Calculated properties

trigonal Au<sub>3</sub>CsO<sub>2</sub> [P-3m1], -1.5% (10-10) biaxial strain | PBE | directionally averaged hole effective mass (harmonic mean) 0.604 m_e | E<sub>strained</sub> − E<sub>unstrained</sub> 0.638 meV per atom | average of the two in-plane principal stresses (tension taken as positive) -0.162 GPa
HfZrC2 [R-3m], -1.5% biaxial strain in the (0001) plane, other dimensions held | PBEsol | average nearest-neighbor distance 2.292 angstrom | shortest center-to-vertex distance in the Zr coordination polyhedron 2.305 angstrom | longest Zr–neighbour distance in the first coordination sphere 2.308 angstrom
Al2CoCu [P4/mmm] | PET-OMat-S (machine-learned potential) (remark: without LO-TO splitting) | ω<sub>max</sub>(Γ) 354 cm-1
In2GaYN4 [Pm] | r2SCAN | electron effective mass m* 0.14 m_e
TiMoTe4 [P-6m2] | LDA | E<sub>form</sub> -0.44 eV atom⁻¹
tetragonal AuCs<sub>2</sub>F<sub>4</sub> [I4/mmm] | SevenNet-l3i5 (machine-learned potential) | E<sub>form</sub> -2.01 eV atom⁻¹
trigonal ZrSSe [P3m1] | LDA | computed energy gap 0.24 eV; vs measured: ZrSSe (P-3m1): band gap = 1.46 eV (single crystal, n-type, approximate)
rhombohedral NiBrI [R3m], +1.5% (0001) biaxial strain | rev-vdW-DF2 | mean atomic volume 26.0 Å^3/atom